Simulation summary

Crystal & System & Method & Remark & Result \\
\hline
Mo(110) with its terrace covered by 0.9 F per nm² & etch step *MoF4 + *F → MoF5(g) (the Mo is an adatom, and takes F from the terrace), 1.12 nm² surface cell & RPBE//r²SCAN+rVV10 & not checked against measurements; the open-shell product is less sure & overall reaction energy to the desorbed products 3.07 eV; product desorption energy 1.97 eV; negative of the adsorption energy of the gaseous product in its most stable adsorbed form found 2.61 eV \\
Ru(cyclo-CCHCHCHCHCH)* → Ru* + cyclo-CCHCHCHCHCH* on Ru(0001) & - & r²SCAN+rVV10//rev-vdW-DF2 & this method puts whole depositions too far uphill & energy change of the surface reaction, each species adsorbed on its own 0.10 eV \\
the reaction Ti(CH3CH(CH3)O)(NH2)* → Ti(CH3CH(CH3)O)* + NH2* on N/Ti-terminated TiN(100) & - & optB88-vdW//rev-vdW-DF2 & this method puts whole depositions too far uphill & energy change of the surface reaction, each species adsorbed on its own 1.97 eV \\
breakdown of CH₃CH already adsorbed on rhodium (111) into CH₃* and CH* & - & RPBE//rev-vdW-DF2 & not checked against measurements & energy change of the surface reaction, each species adsorbed on its own 0.06 eV \\
NH₂/NH-terminated amorphous Si₃N₄ (4.3 NH₂/nm², 4.3 NH/nm²) & reaction Ru(tmm)(CO)3 → Ru(tmm)(CO)2* + CO (Ru(tmm)(CO)3 = tricarbonyl(trimethylenemethane)ruthenium) at a full inhibitor layer of benzenethiol (bound by PhSH + NH2* → C6H5S* + NH3; 3.4 per nm²), less one molecule per cell,, 1.16 nm² supercell & ωB97M-V//r²SCAN+rVV10 & not checked against measurements; its edge-sharing tetrahedra may be unusually reactive; one patch of a glass that a learned potential made; the slab has a lower form & energy of the adsorbed products relative to the separated reactants 0.74 eV; energy of the separated products relative to the separated reactants 0.92 eV \\
bare (111) face of copper & reaction [I]* + Ru(EtCp)2 → EtCp* + [I]Ru(EtCp) (Ru(EtCp)2 = bis(ethylcyclopentadienyl)ruthenium) at a full inhibitor layer of iodoethane (bound by EtI → C2H5* + I*; 2.7 per nm²), 1.48 nm² supercell & optB88-vdW//r²SCAN+rVV10 & not checked against measurements & energy of the separated products relative to the separated reactants 2.96 eV \\
Ir(111) with its terrace covered by 1.0 F per nm² & etch step *IrF4 + *F → IrF5(g) (the Ir is an adatom, and takes F from the terrace), 1.02 nm² surface cell & r²SCAN+rVV10 & not checked against measurements; other bonds change too; the open-shell product is less sure & overall reaction energy to the desorbed products 4.20 eV; product desorption energy 3.93 eV; negative of the adsorption energy of the gaseous product in its most stable adsorbed form found 4.09 eV \\
surface reaction CH₃N(CH₃)CH₂CHN(CH₃)CH₃_ads → CH₃N(CH₃)CH₂CN(CH₃)CH₃_ads + H_ads on NiAl(110), Al/Ni termination & - & r²SCAN+rVV10//rev-vdW-DF2 & not checked against measurements & energy change of the surface reaction, each species adsorbed on its own 0.17 eV \\
Si(100)-(2×1), with one H on each dimer atom & reaction Si-H* + HfCp(NMe2)3 → Si-NMe2* + HfH(C5H5)(NMe2)2 (HfCp(NMe2)3 = (cyclopentadienyl)tris(dimethylamido)hafnium), 1.18 nm² cell & rev-vdW-DF2//r²SCAN+rVV10 & not checked against measurements & energy of the adsorbed products relative to the separated reactants -0.24 eV; energy of the separated products relative to the separated reactants 0.33 eV; desorption energy of the gaseous by-product 0.57 eV \\
surface reaction MoH₂(ads) + H(ads) → MoH(ads) + H₂(ads) on Mo/N-terminated β-Mo₂N(001) & - & RPBE//rev-vdW-DF2 & this method puts whole depositions too far uphill & energy change of the surface reaction, each species adsorbed on its own 0.85 eV \\